Simulation summary

crystal	system	functional	remark	result
clean Ru(0001)	ordered monolayer of the alkyne C14H26 (R-C≡CH → RCC* + ½ H2, R = dodecyl), 3.97 molecules per nm², 1 per cell	optB88-vdW on rev-vdW-DF2 geometries	this kind of calculation missed its lab check; such changes were mostly too negative; noisy by about 0.05 eV	change in work function on coating -1.24 eV
clean Cu(100)	ordered monolayer of the thiol C11H24OS (R-SH → RS* + ½ H2, R = 11-hydroxyundecyl), 5.26 molecules per nm², 2 per cell	optB88-vdW on rev-vdW-DF2 geometries	this kind of calculation missed its lab check; without the metal adatoms that real thiolates bind; such changes were mostly too negative; noisy by about 0.05 eV	change in work function on coating -1.16 eV
bare α-Al2O3(0001)	ordered monolayer of the thiol C10H5F17S (R-SH → RS* + H*, R = 1H,1H,2H,2H-perfluorodecyl, H* on a surface anion), 2.56 molecules per nm², 1 per cell	BEEF-vdW on rev-vdW-DF2 geometries	this kind of calculation missed its lab check; such changes were mostly too negative	change in work function on coating (the step in the vacuum level, with no band bending) 0.13 eV
clean W(110)	ordered monolayer of the phosphonic acid C6H7O3P (R-PO(OH)2 → RPO3H* + ½ H2, R = phenyl), 4.04 molecules per nm², 2 per cell	r2SCAN+rVV10 on rev-vdW-DF2 geometries	this kind of calculation missed its lab check; such changes were mostly too negative	change in work function on coating -3.22 eV
clean Mo(110)	ordered monolayer of the amine C8H19N (R-NH2 → RNH2*, R = octyl), 4.09 molecules per nm², 2 per cell	optB88-vdW on rev-vdW-DF2 geometries	this kind of calculation missed its lab check; such changes were mostly too negative; noisy by about 0.05 eV	change in work function on coating -2.44 eV